First-principles data

## inverse spinel Mg2SnO4 [Imma], bands: hse06, direction: fastest, kelvin: 300, field: 100, length: 50
ensemble Monte Carlo (on r2SCAN's valleys corrected by HSE06) results
mean electron velocity over the first 50 nm of travel (E = 100 kV/cm): 1.16 10⁷ cm/s
Monte Carlo electron mobility along the field: 280 cm²/(V s)

## Be2GeO4 [I-42d], bands: hse06, direction: fastest, kelvin: 300, field: 100, length: 50
ensemble Monte Carlo (on r2SCAN's valleys corrected by HSE06) results
mean electron velocity over the first 50 nm of travel (E = 100 kV/cm): 0.93 10⁷ cm/s
Monte Carlo electron mobility along the field: 180 cm²/(V s)

## AgInSnSe4 [I-4], bands: hse06, direction: fastest, kelvin: 300, field: 100, length: 50
ensemble Monte Carlo (on r2SCAN's valleys corrected by HSE06) results
mean electron velocity over the first 50 nm of travel (E = 100 kV/cm): 2.56 10⁷ cm/s
Monte Carlo electron mobility along the field: 720 cm²/(V s)

## HgCd3In2As2S4 [P1], bands: hse06, direction: fastest, kelvin: 300, field: 100, length: 50
ensemble Monte Carlo (on r2SCAN's valleys corrected by HSE06) results
mean electron velocity over the first 50 nm of travel (E = 100 kV/cm): 4.14 10⁷ cm/s
Monte Carlo electron mobility along the field: 1400 cm²/(V s)

## AgHgZnInS4 [I-4], bands: hse06, direction: fastest, kelvin: 300, field: 100, length: 50
ensemble Monte Carlo (on r2SCAN's valleys corrected by HSE06) results
mean electron velocity over the first 50 nm of travel (E = 100 kV/cm): 3.02 10⁷ cm/s
Monte Carlo electron mobility along the field: 730 cm²/(V s)

## AgInGa2As2S2 [Pmm2]
ensemble Monte Carlo (on r2SCAN's valleys corrected by HSE06) results
mean electron velocity over the first 50 nm of travel (E = 100 kV/cm): 4.51 10⁷ cm/s
electron drift velocity at 100 kV/cm: 0.87 10⁷ cm/s

## MgCdInAsSe2 [P3m1], bands: hse06, direction: fastest, kelvin: 300, field: 100, length: 50
ensemble Monte Carlo (on r2SCAN's valleys corrected by HSE06) results
mean electron velocity over the first 50 nm of travel (E = 100 kV/cm): 4.72 10⁷ cm/s
Monte Carlo electron mobility along the field: 2000 cm²/(V s)

## LiHg2InS4 [I-42m], bands: hse06, direction: fastest, kelvin: 300, field: 100, length: 50
ensemble Monte Carlo (on r2SCAN's valleys corrected by HSE06) results
mean electron velocity over the first 50 nm of travel (E = 100 kV/cm): 2.10 10⁷ cm/s
Monte Carlo electron mobility along the field: 320 cm²/(V s)

## MgIn4P4Te [Imm2], bands: hse06, direction: fastest, kelvin: 300, field: 100, length: 50
ensemble Monte Carlo (on r2SCAN's valleys corrected by HSE06) results
mean electron velocity over the first 50 nm of travel (E = 100 kV/cm): 4.38 10⁷ cm/s
Monte Carlo electron mobility along the field: 2500 cm²/(V s)

## YInSe3 [R3m]
ensemble Monte Carlo (on r2SCAN's valleys corrected by HSE06) results
mean electron velocity over the first 50 nm of travel (E = 100 kV/cm): 1.91 10⁷ cm/s
electron drift velocity at 100 kV/cm: 0.94 10⁷ cm/s

## Cu2Ga3AsSe2S2 [I-4m2], bands: hse06, direction: fastest, kelvin: 300, field: 100, length: 50
ensemble Monte Carlo (on r2SCAN's valleys corrected by HSE06) results
mean electron velocity over the first 50 nm of travel (E = 100 kV/cm): 3.57 10⁷ cm/s
Monte Carlo electron mobility along the field: 2400 cm²/(V s)

## AgGa2AsS2 [I-4m2], bands: hse06, direction: fastest, kelvin: 300, field: 100, length: 50
ensemble Monte Carlo (on r2SCAN's valleys corrected by HSE06) results
mean electron velocity over the first 50 nm of travel (E = 100 kV/cm): 3.21 10⁷ cm/s
Monte Carlo electron mobility along the field: 1200 cm²/(V s)

## ZnSc2S4 [Fd-3m]
ensemble Monte Carlo (on r2SCAN's valleys corrected by HSE06) results
mean electron velocity over the first 50 nm of travel (E = 100 kV/cm): 1.22 10⁷ cm/s
electron drift velocity at 100 kV/cm: 1.35 10⁷ cm/s

## cubic ZnIn2S4 [Fd-3m], bands: hse06, direction: fastest, kelvin: 300, field: 100, length: 50, height: 0.7
ensemble Monte Carlo (on r2SCAN's valleys corrected by HSE06, with an input set by hand) results
remark: with an input chosen by hand
mean electron velocity over the first 50 nm of travel (E = 100 kV/cm): 2.31 10⁷ cm/s
Monte Carlo electron mobility along the field: 570 cm²/(V s)

## InGaSe3 [P3m1], bands: hse06, direction: fastest, kelvin: 300, field: 100, length: 50
ensemble Monte Carlo (on r2SCAN's valleys corrected by HSE06) results
mean electron velocity over the first 50 nm of travel (E = 100 kV/cm): 3.32 10⁷ cm/s
Monte Carlo electron mobility along the field: 950 cm²/(V s)

## ordered Mg0.5Cd0.5SnP2 [I-4], bands: hse06, direction: fastest, kelvin: 300, field: 100, length: 50
ensemble Monte Carlo (on r2SCAN's valleys corrected by HSE06) results
mean electron velocity over the first 50 nm of travel (E = 100 kV/cm): 3.34 10⁷ cm/s
Monte Carlo electron mobility along the field: 2500 cm²/(V s)

## ordered Cd0.75Zn0.25S [Pmn21]
ensemble Monte Carlo (on r2SCAN's valleys corrected by HSE06) results
mean electron velocity over the first 50 nm of travel (E = 100 kV/cm): 2.40 10⁷ cm/s
electron drift velocity at 100 kV/cm: 1.54 10⁷ cm/s

## ordered Ge0.5Si0.5S2 [P-4m2], bands: hse06, direction: fastest, kelvin: 300, field: 100, length: 50
ensemble Monte Carlo (on r2SCAN's valleys corrected by HSE06) results
mean electron velocity over the first 50 nm of travel (E = 100 kV/cm): 1.14 10⁷ cm/s
Monte Carlo electron mobility along the field: 180 cm²/(V s)

## MgIn2S4 [Imma], bands: hse06, direction: fastest, kelvin: 300, field: 100, length: 50, mass: 0.22, screening: 0.124
ensemble Monte Carlo (on r2SCAN's valleys corrected by HSE06, with an input set by hand) results
remark: with an input chosen by hand
mean electron velocity over the first 50 nm of travel (E = 100 kV/cm): 1.12 10⁷ cm/s
Monte Carlo electron mobility along the field: 170 cm²/(V s)

## AgHgCdInS4 [I-4], bands: hse06, direction: fastest, kelvin: 300, field: 100, length: 50
ensemble Monte Carlo (on r2SCAN's valleys corrected by HSE06) results
mean electron velocity over the first 50 nm of travel (E = 100 kV/cm): 3.09 10⁷ cm/s
Monte Carlo electron mobility along the field: 720 cm²/(V s)

## ThAsH [P63/mmc], bands: hse06, direction: fastest, kelvin: 300, field: 100, length: 50
ensemble Monte Carlo (on r2SCAN's valleys corrected by HSE06) results
mean electron velocity over the first 50 nm of travel (E = 100 kV/cm): 2.89 10⁷ cm/s
Monte Carlo electron mobility along the field: 960 cm²/(V s)

## MgIn3SnP5 [P1], bands: r2scan, direction: fastest, kelvin: 300, field: 100, length: 50
Monte Carlo on r2SCAN's valleys results
mean electron velocity over the first 50 nm of travel (E = 100 kV/cm): 3.92 10⁷ cm/s
Monte Carlo electron mobility along the field: 2600 cm²/(V s)

## LiBeSiAsSe2 [C2221], bands: hse06, direction: fastest, kelvin: 300, field: 100, length: 50
ensemble Monte Carlo (on r2SCAN's valleys corrected by HSE06) results
remark: with couplings borrowed from higher states
mean electron velocity over the first 50 nm of travel (E = 100 kV/cm): 1.27 10⁷ cm/s
Monte Carlo electron mobility along the field: 300 cm²/(V s)